[r2SCAN meta-GGA] BaCa₂Sn (Cmcm): cell length a = 5.169 Å, lattice parameter b = 13.58 Å, unit-cell edge length c = 9.122 Å, density = 3.487 g/cm3, ⟨dNN⟩ = 3.384 Å, shortest nearest-neighbor distance = 3.253 Å
[GGA-PBEsol] Cs3GaF6 (R-3): lowest optical-branch frequency at the BZ center (negative for an imaginary mode) = 37.46 cm^-1